* (100) orthorhombic RuB2 surface, t_film = 5.7 Å: MACE-MPA-0 (machine-learned potential) surface energy 2.34 J/m^2
* AuCrO2 in R-3m, (11-20) surface, 7.6 Å film: vdW-DF-C09 (remark: doubtful: it includes the strain energy of another functional's geometry) surface energy 1.76 J/m^2
* (10-10) Bi2NiPd surface in P-3m1, no. 164, t_film = 3.7 Å: PET-OMat-S (machine-learned potential) surface energy 0.57 J/m^2
* (010) SnGeSb2Se2Te3 surface in Cm, no. 8, t_film = 11.8 Å: MACE-MPA-0 (machine-learned potential) surface energy 0.06 J/m^2
* (11-20) ordered Ge0.5SiSn0.5C surface in P3m1, no. 156, t_film = 7.0 Å: DFT (PBEsol) surface energy 1.06 J/m^2
* (110) B1 LiCl surface, t_film = 10.7 Å: PET-OMat-S (machine-learned potential) surface energy 0.30 J/m^2
* (001) TiN surface, t_film = 10.5 Å: PET-OMAD-S (machine-learned potential) surface energy 1.38 J/m^2
* Ag in Fm-3m, (001) surface, 14.2 Å film: DFT (PBEsol) surface energy 1.07 J/m^2; vs measured: Ag (Fm-3m): mean surface energy 1.12 J/m² (at the melting point)
* (110) NiPd2Co surface in Pmmm, no. 47, t_film = 4.3 Å: EAM (force field) surface energy 1.62 J/m^2
* (010) GeSiN2O surface in Cm, no. 8, t_film = 6.0 Å: SevenNet-l3i5+D3(BJ) (machine-learned potential) surface energy 2.15 J/m^2
* ZrTiSi2 in Pmn21, (100) surface, 3.7 Å film: DFT-LDA (remark: doubtful: it includes the strain energy of another functional's geometry) surface energy 2.23 J/m^2
* (11-20) Zn2CdO3 surface in P3m1, no. 156, t_film = 8.4 Å: MACE-MPA-0 (machine-learned potential) surface energy 0.69 J/m^2
* ZrN in P63/mmc, (10-10) surface, 11.1 Å film: PET-OMat-S (machine-learned potential) surface energy 1.51 J/m^2
* GaInN2 in R-3m, (10-10) surface, 5.4 Å film: DFT (PBE) (remark: doubtful: it includes the strain energy of another functional's geometry) surface energy 1.07 J/m^2
* (11-20) ordered Ga0.25Al0.75As surface in P-3m1, no. 164, t_film = 5.6 Å: PET-OMAD-S (machine-learned potential) surface energy 0.66 J/m^2
* (110) TaHfB2 surface in P4/mmm, no. 123, t_film = 9.3 Å: DFT (PBEsol) surface energy 2.45 J/m^2